wurtzite GaAs (No. 186), -1.5% equibiaxial strain in (112̄0) by PET-OMAD-S (machine-learned potential) -> total energy per atom referenced to zero strain 4.062 meV atom⁻¹, average of the two in-plane principal stresses (tension taken as positive) -1.957 GPa
Mg2Sn2Se3Te (Cm), -2% biaxial strain in the (100) plane by DFT-PBEsol -> total energy per atom referenced to zero strain 4.763 meV atom⁻¹, average of the two in-plane principal stresses (tension taken as positive) -1.573 GPa
Bi12SnO20 (I23), -1.2% uniaxial strain along [111] by MACE-MPA-0 (machine-learned potential) -> total energy per atom referenced to zero strain 0.439 meV atom⁻¹, uniaxial stress σ (positive in tension) -0.695 GPa
Hg₅Mg₂S₇ (No. 160), +4.5% shear deformation between [0001] and [11̄00] by DFT-r2SCAN -> total energy per atom referenced to zero strain 2.253 meV atom⁻¹, σ_shear 0.647 GPa
Ga₂In₃As₅ (No. 160), +3% equibiaxial strain in (0001) by SevenNet-l3i5 (machine-learned potential) -> total energy per atom referenced to zero strain 13.86 meV atom⁻¹, average of the two in-plane principal stresses (tension taken as positive) 2.621 GPa
SnLa₂MgO₆ (No. 148), [0001] axis strained uniaxially by +2.4% by DFT-r2SCAN -> total energy per atom referenced to zero strain 4.795 meV atom⁻¹, uniaxial stress σ (positive in tension) 4.901 GPa
Au₂N₂C₂SO (No. 6), +3% equibiaxial strain in (001) by PET-OMat-S+D3(BJ) (machine-learned potential) -> total energy per atom referenced to zero strain 1.902 meV atom⁻¹, average of the two in-plane principal stresses (tension taken as positive) 0.560 GPa
akimotoite (MgSiO₃) (No. 148), +4.5% strain along the [0001] axis, no transverse cell relaxation by SOGGA -> total energy per atom referenced to zero strain 17.50 meV atom⁻¹, uniaxial stress σ (positive in tension) 14.05 GPa